Pt2PdSe6 (#162) (P-31m ordering, 33% unlike pairs) was studied in OFR2 (remark: doubtful: it includes the strain energy of another functional's geometry), where its ΔE relative to the P-31m ordered structure (67% unlike pairs) equals 3.164 meV per atom.

Within r²SCAN+D3(BJ), Li2TeCl6 (#163) is found to have a ΔE relative to the P-31m ordered structure (67% unlike pairs) of -0.559 meV per atom.